Computed values

SiH3Cl adsorbed on Si-terminated NbSi2(10-12) precovered with 13.7 Si per nm², 1.53 nm² cell; rev-vdW-DF2 (remark: the layer has a lower arrangement that the search missed); net Bader charge on the adsorbate: -0.04 e; work function change on adsorption: -0.15 eV; highest harmonic wavenumber of the adsorbate: 2194 cm-1
Rh(hfac)(CO)2 adsorbed on Rh(111) precovered with 4.5 C2H5 per nm², 1.57 nm² cell, hfac: hexafluoroacetylacetonate; rev-vdW-DF2; net Bader charge on the adsorbate: -0.67 e; work function change on adsorption: 0.40 eV; highest harmonic wavenumber of the adsorbate: 3140 cm-1